Computed values

* tetragonal AlFe6Ge [P4/mmm]: DFT (r2SCAN) one-dimensional rms displacement of Fe atoms at 298 K 0.071 Å, one-dimensional rms displacement of Al atoms at 298 K 0.071 Å, one-dimensional rms displacement of Ge atoms at 298 K 0.069 Å
* rhombohedral V2Ca2SrO8 [R-3]: DFT (r2SCAN) one-dimensional rms displacement of Sr atoms at 298 K 0.128 Å, one-dimensional rms displacement of Ca atoms at 298 K 0.092 Å, one-dimensional rms displacement of V atoms at 298 K 0.075 Å, one-dimensional rms displacement of O atoms at 298 K 0.112 Å
* monoclinic AlCs6Sb3 [P21/m]: r2SCAN+rVV10 one-dimensional rms displacement of Cs atoms at 298 K 0.174 Å, one-dimensional rms displacement of Al atoms at 298 K 0.131 Å, one-dimensional rms displacement of Sb atoms at 298 K 0.147 Å
* NiCoP2O7 [C2]: r2SCAN+U one-dimensional rms displacement of Ni atoms at 298 K 0.079 Å, one-dimensional rms displacement of Co atoms at 298 K 0.093 Å, one-dimensional rms displacement of P atoms at 298 K 0.069 Å, one-dimensional rms displacement of O atoms at 298 K 0.106 Å
* tetragonal ScTbGe [I4/mmm]: DFT (r2SCAN) one-dimensional rms displacement of Tb atoms at 298 K 0.082 Å, one-dimensional rms displacement of Sc atoms at 298 K 0.091 Å, one-dimensional rms displacement of Ge atoms at 298 K 0.081 Å
* rhombohedral IrMnS3 [R-3]: DFT (r2SCAN) one-dimensional rms displacement of Mn atoms at 298 K 0.088 Å, one-dimensional rms displacement of Ir atoms at 298 K 0.069 Å, one-dimensional rms displacement of S atoms at 298 K 0.080 Å
* orthorhombic CrAlPt2O8 [Immm]: DFT (r2SCAN) one-dimensional rms displacement of Pt atoms at 298 K 0.044 Å, one-dimensional rms displacement of Al atoms at 298 K 0.059 Å, one-dimensional rms displacement of Cr atoms at 298 K 0.052 Å, one-dimensional rms displacement of O atoms at 298 K 0.066 Å
* monoclinic VTaO5 [P21/c]: DFT (r2SCAN) one-dimensional rms displacement of Ta atoms at 298 K 0.072 Å, one-dimensional rms displacement of V atoms at 298 K 0.071 Å, one-dimensional rms displacement of O atoms at 298 K 0.123 Å
* triclinic ZnSb2F12 [P-1]: r2SCAN+rVV10 one-dimensional rms displacement of Zn atoms at 298 K 0.105 Å, one-dimensional rms displacement of Sb atoms at 298 K 0.097 Å, one-dimensional rms displacement of F atoms at 298 K 0.130 Å
* tetragonal NiLaBN [P4/nmm]: DFT (r2SCAN) one-dimensional rms displacement of La atoms at 298 K 0.071 Å, one-dimensional rms displacement of Ni atoms at 298 K 0.077 Å, one-dimensional rms displacement of B atoms at 298 K 0.089 Å, one-dimensional rms displacement of N atoms at 298 K 0.085 Å
* monoclinic TiCr2Na2S6 [C2/m]: DFT (r2SCAN) one-dimensional rms displacement of Na atoms at 298 K 0.135 Å, one-dimensional rms displacement of Cr atoms at 298 K 0.086 Å, one-dimensional rms displacement of Ti atoms at 298 K 0.109 Å, one-dimensional rms displacement of S atoms at 298 K 0.091 Å
* SnTe [R3m]: r2SCAN+rVV10 one-dimensional rms displacement of Sn atoms at 298 K 0.130 Å, one-dimensional rms displacement of Te atoms at 298 K 0.108 Å
* ScSi4B18C [C2/m]: DFT (r2SCAN) one-dimensional rms displacement of Sc atoms at 298 K 0.102 Å, one-dimensional rms displacement of Si atoms at 298 K 0.060 Å, one-dimensional rms displacement of B atoms at 298 K 0.059 Å, one-dimensional rms displacement of C atoms at 298 K 0.053 Å
* orthorhombic Fe4O3F5 [Cmcm]: r2SCAN+U one-dimensional rms displacement of Fe atoms at 298 K 0.073 Å, one-dimensional rms displacement of O atoms at 298 K 0.083 Å, one-dimensional rms displacement of F atoms at 298 K 0.096 Å
* tetragonal ZnK3H5 [I4/mcm]: DFT (r2SCAN) one-dimensional rms displacement of K atoms at 298 K 0.161 Å, one-dimensional rms displacement of Zn atoms at 298 K 0.133 Å, one-dimensional rms displacement of H atoms at 298 K 0.222 Å
* triclinic MgFeC2O6 [P-1]: r2SCAN+U one-dimensional rms displacement of Mg atoms at 298 K 0.078 Å, one-dimensional rms displacement of Fe atoms at 298 K 0.076 Å, one-dimensional rms displacement of C atoms at 298 K 0.073 Å, one-dimensional rms displacement of O atoms at 298 K 0.085 Å
* ZnInAlS4 [I-4]: DFT (r2SCAN) one-dimensional rms displacement of Zn atoms at 298 K 0.111 Å, one-dimensional rms displacement of In atoms at 298 K 0.104 Å, one-dimensional rms displacement of Al atoms at 298 K 0.100 Å, one-dimensional rms displacement of S atoms at 298 K 0.104 Å
* hexagonal Y6Ca2BaO12 [P-6]: DFT (r2SCAN) one-dimensional rms displacement of Ba atoms at 298 K 0.097 Å, one-dimensional rms displacement of Ca atoms at 298 K 0.089 Å, one-dimensional rms displacement of Y atoms at 298 K 0.066 Å, one-dimensional rms displacement of O atoms at 298 K 0.085 Å
* cubic TiZn2O4 [Fd-3m]: DFT (r2SCAN) one-dimensional rms displacement of Zn atoms at 298 K 0.078 Å, one-dimensional rms displacement of Ti atoms at 298 K 0.064 Å, one-dimensional rms displacement of O atoms at 298 K 0.080 Å
* monoclinic Sn2BaS3 [P21/m]: r2SCAN+rVV10 one-dimensional rms displacement of Ba atoms at 298 K 0.113 Å, one-dimensional rms displacement of Sn atoms at 298 K 0.121 Å, one-dimensional rms displacement of S atoms at 298 K 0.116 Å
* cubic MgBa2TeO6 [Fm-3m]: DFT (r2SCAN) one-dimensional rms displacement of Ba atoms at 298 K 0.070 Å, one-dimensional rms displacement of Mg atoms at 298 K 0.077 Å, one-dimensional rms displacement of Te atoms at 298 K 0.051 Å, one-dimensional rms displacement of O atoms at 298 K 0.081 Å
* rhombohedral Cr3Cu2GeS8 [R-3m]: DFT (r2SCAN) one-dimensional rms displacement of Cu atoms at 298 K 0.093 Å, one-dimensional rms displacement of Cr atoms at 298 K 0.076 Å, one-dimensional rms displacement of Ge atoms at 298 K 0.085 Å, one-dimensional rms displacement of S atoms at 298 K 0.078 Å
* SrMn6O11 [Cmc21]: r2SCAN+U one-dimensional rms displacement of Sr atoms at 298 K 0.089 Å, one-dimensional rms displacement of Mn atoms at 298 K 0.062 Å, one-dimensional rms displacement of O atoms at 298 K 0.077 Å
* cryolite-type GaNa3F6: DFT (r2SCAN) one-dimensional rms displacement of Na atoms at 298 K 0.126 Å, one-dimensional rms displacement of Ga atoms at 298 K 0.085 Å, one-dimensional rms displacement of F atoms at 298 K 0.126 Å
* β-Gd2B4O9: DFT (r2SCAN) one-dimensional rms displacement of Gd atoms at 298 K 0.063 Å, one-dimensional rms displacement of B atoms at 298 K 0.064 Å, one-dimensional rms displacement of O atoms at 298 K 0.071 Å
* monoclinic CdSiAsP [Cc]: DFT (r2SCAN) one-dimensional rms displacement of Cd atoms at 298 K 0.116 Å, one-dimensional rms displacement of Si atoms at 298 K 0.086 Å, one-dimensional rms displacement of As atoms at 298 K 0.092 Å, one-dimensional rms displacement of P atoms at 298 K 0.091 Å
* trigonal HfLi2F6 [P-31m]: DFT (r2SCAN) one-dimensional rms displacement of Li atoms at 298 K 0.119 Å, one-dimensional rms displacement of Hf atoms at 298 K 0.075 Å, one-dimensional rms displacement of F atoms at 298 K 0.103 Å
* Na4CoTeO6 [P2/c]: r2SCAN+U one-dimensional rms displacement of Na atoms at 298 K 0.109 Å, one-dimensional rms displacement of Co atoms at 298 K 0.074 Å, one-dimensional rms displacement of Te atoms at 298 K 0.060 Å, one-dimensional rms displacement of O atoms at 298 K 0.079 Å
* monoclinic GaCaBaF7 [P2/c]: DFT (r2SCAN) one-dimensional rms displacement of Ba atoms at 298 K 0.100 Å, one-dimensional rms displacement of Ca atoms at 298 K 0.087 Å, one-dimensional rms displacement of Ga atoms at 298 K 0.082 Å, one-dimensional rms displacement of F atoms at 298 K 0.118 Å
* tetragonal AlFe [P4/mmm]: DFT (r2SCAN) one-dimensional rms displacement of Fe atoms at 298 K 0.088 Å, one-dimensional rms displacement of Al atoms at 298 K 0.087 Å
* spinel Sn3N4 [Fd-3m]: DFT (r2SCAN) one-dimensional rms displacement of Sn atoms at 298 K 0.056 Å, one-dimensional rms displacement of N atoms at 298 K 0.064 Å
* Mn3TiSe6 [R3]: DFT (r2SCAN) one-dimensional rms displacement of Mn atoms at 298 K 0.105 Å, one-dimensional rms displacement of Ti atoms at 298 K 0.116 Å, one-dimensional rms displacement of Se atoms at 298 K 0.106 Å